Calculated properties

Within LDA, NiAs-type TiAs (11-20) (film thickness 3.6 Å) is found to have an electron work function of 4.9 eV.
Within PBEsol, orthorhombic BaH2 (010) (film thickness 8.2 Å) is found to have a film thickness measured between the outermost atomic centers of 6.734 Å and a shortest interatomic distance of 2.455 Å.
Within revPBE+D3(BJ), a neutral O self-interstitial (O_i) in Ge3SiO8 (Cmmm) (vs. pure elements, 24 atoms/cell) (remark: doubtful: it includes the strain energy of another functional's geometry) is found to have a formation enthalpy of 3.5 eV.
α-quartz GeO2 (P3221) was studied in PBEsol (remark: doubtful), where its hole conductivity effective mass (directional harmonic mean) equals 5.043 m₀.
cubic RbBH4 (001) (F-43m) (film thickness 17.4 Å) was studied in HSE06, where its IP equals 7.5 eV.
Within PBEsol, the (100) surface of Sc3Al2N5 (C2/m) (17.6 Å film) is found to have a computed bandgap energy of 0.8 eV.
Al4AsSb3 (R3m) was studied in r²SCAN, where its conduction-band effective mass equals 0.14 m₀.
Within PBE+D3, InGa2AlSbAs3 (Cm) (remark: doubtful: it includes the strain energy of another functional's geometry) is found to have a mixing energy relative to InGa2AlSb4 and InGa2AlAs4 in the Cm structure of 18.34 meV per atom.
Within LDA, Li2Zn2PAs (11-20) (R3m) (film thickness 8.3 Å) (remark: doubtful: it includes the strain energy of another functional's geometry) is found to have a surface energy γ of 0.8 J/m2.
Within WC, Li substituting for Mg in a sheet of MgH2O2 (1 in 7) is found to have a net μ_spin per cell of 1 μ_B and a maximum local spin moment of 0.066 μ_B.
Within revPBE, TaNbC2 (R-3m) is found to have a DOS within ~0.4 eV of EF of 0.335 states/eV per atom.
Pd2Si (P31m) was studied in PBEsol, where its cell length a equals 6.471 Å and its c-axis lattice parameter equals 3.444 Å.
Within PBE+D3(BJ), Sn2STe3 (P2/m) is found to have a crystal density of 6.401 g cm⁻³, an avg. NN distance rNN of 2.882 Å, a cell length a of 7.120 Å, a b-axis lattice constant of 4.111 Å, a c-axis lattice parameter of 11.56 Å and a β (conventional cell) of 90.44 deg.
A neutral Ga self-interstitial (Ga_i) in GaS (P63mc) (supercell of 48 atoms) was studied in PBE+D3, where its computed largest Eg near the Fermi energy equals 1.114 eV and its computed E_LUMO − E_HOMO equals 0.000 eV. Experimentally, undoped GaS (β) has a band gap of 2.5 eV (indirect).
Bi substituting for Pb (site 2 of 2) in Pb2SnTiO6 (R3m) (1 in 6) was studied in LDA (remark: doubtful), where its net μ_spin per cell equals 0.000 μ_B and its maximum local spin moment equals 0.000 μ_B.
GaAl2 (C2/c) was studied in PBEsol, where its cell length a equals 4.994 Å, its b-axis lattice constant equals 8.692 Å, its c-axis lattice parameter equals 4.882 Å, its crystal density equals 4.101 g cm⁻³, its avg. NN distance rNN equals 2.823 Å and its β (conventional cell) equals 109.1 deg.